Formula; Space group; System; Method; Remark; Work function [eV]
tetragonal Ta5Fe; P4/mmm; (1 0 1)-oriented surface, thickness t = 6.0 Å; r²SCAN+rVV10; -; 3.83
Mn4Fe2PtNi3; P4mm; (110) surface, 4.0 Å film; WC; -; 4.01
HfZrMo; -; (100) slab, ≈8 Å thick, Zr → Ti substitution at the outermost Zr sites; PBEsol; -; 3.47
AgSnBi; I4mm; (100) surface, 8.4 Å film; LDA; -; 4.46
orthorhombic V2Rh3; Immm; (0 0 1)-oriented surface, thickness t = 6.9 Å; HSEsol; doubtful; 3.90
Cu5Al4; I4/mmm; (110) surface, 5.6 Å film; PBEsol; doubtful: the k-mesh, or the interpolation on it, may be too coarse; 4.44
monoclinic Fe2Co3Pt4; C2/m; (0 0 1)-oriented surface, thickness t = 7.5 Å; EV93; -; 3.84
Rh3Ga; -; (111) slab, ≈13 Å thick, Ga → Pt substitution at the outermost Ga sites; PBEsol; -; 5.40
tetragonal CaAl4; I4/mmm; (1 0 0)-oriented surface, thickness t = 10.7 Å; HISS; -; 3.88
Ca4Mg; I4/m; (100) surface, 9.6 Å film; LDA; -; 2.80
tetragonal LaY4Au5; P4/mmm; (1 1 0)-oriented surface, thickness t = 7.5 Å; PBEsol; -; 3.26
tetragonal La2Sc4Ge3O2; I4/mmm; (1 0 1)-oriented surface, thickness t = 12.6 Å; PBEsol; -; 2.65
monoclinic WSnS2Se2; Cm; two-dimensional structure, 1L; r²SCAN-L; doubtful; 5.69
rhombohedral Sc3O; R-3c; (10-10)-oriented surface, thickness t = 4.8 Å; r2SCAN; -; 2.93
Mg6AuGa; -; (100) film, about 7 Å thick ({110} on the underlying tetragonal axes), with Li for the outermost Mg; HSE06; -; 3.29
orthorhombic BaCu2Al; Pmmn; (0 1 0)-oriented surface, thickness t = 3.5 Å; PBEsol; -; 3.62
Au5CuSn6; P-31m; (11-20) surface, 11.2 Å film; HSE06; -; 4.41
Ir7Rh3; C2/m; (010) surface, 5.7 Å film; LDA; -; 5.19
Zr3TaS8; R-3m; sheet, 3 layers; HSE12; -; 5.23
SrZn3; R-3m; (11-20) surface, 8.6 Å film; LDA; -; 3.68
Ca4AgCuN2; Amm2; (010) surface, 8.8 Å film; r2SCAN; doubtful; 2.99
tetragonal TiCo3Al2; P4/mmm; (1 1 0)-oriented surface, thickness t = 8.2 Å; LDA; -; 4.63
Mg3Y2Cu; P63/mmc; (10-10) surface, 5.1 Å film; r2SCAN; -; 3.28
trigonal RuNi3Cu2; P3m1; (11-20)-oriented surface, thickness t = 6.3 Å; HISS; doubtful; 4.26